Simulation summary

r2SCAN meta-GGA gives the neutral In vacancy (VIn) (site 2 of 4) in tetragonal CaSc<sub>2</sub>In<sub>9</sub> in #123 (24-atom supercell) (remark: doubtful) a DOS within ~0.4 eV of E<sub>F</sub> of 0.470 states/eV per atom. r2SCAN meta-GGA gives hexagonal ZrNbAlC in #187 a DOS within ~0.4 eV of E<sub>F</sub> of 0.354 states/eV per atom. r2SCAN meta-GGA predicts that neutral Ge on the Si site (GeSi) (site 5 of 5) in monoclinic SnSi<sub>5</sub>CGe<sub>5</sub> in #8 (36-atom supercell) has an average outward relaxation of the first-neighbor shell around the defect of 0.059 Å and a maximum host-atom displacement of 0.059 Å. r2SCAN meta-GGA predicts that Co substituting for Ni (site 1 of 4) in Ni2InSn in Pmm2 (1 in 12) has a DOS within ~0.4 eV of E<sub>F</sub> of 0.489 states/eV per atom. r2SCAN meta-GGA gives a neutral Si-on-C antisite in Zr4C2SiSn in P-6m2 (32-atom cell) a DOS within ~0.4 eV of E<sub>F</sub> of 0.359 states/eV per atom. DFT (PBEsol) predicts that the neutral Na vacancy (VNa) (7-fold site) in monoclinic Na<sub>2</sub>HSI in #11 (relative to the pure elements, supercell of 40 atoms) has a ΔE<sub>f</sub> of 3.51 eV. r2SCAN meta-GGA predicts that the (1 1 0) face of orthorhombic barium vanadium sulfide (BaVS<sub>3</sub>) in #20 (11.4 Å thick layer) has a largest local magnetic moment (spin contribution) of 1.014 μB. DFT-LDA predicts that the neutral Te vacancy (VTe) (site 2 of 4) in a sheet of Sb<sub>6</sub>SeTe<sub>8</sub> (relative to the pure elements, supercell of 30 atoms) (remark: doubtful: it includes the strain energy of another functional's geometry) has a ΔE<sub>f</sub> of 1.51 eV.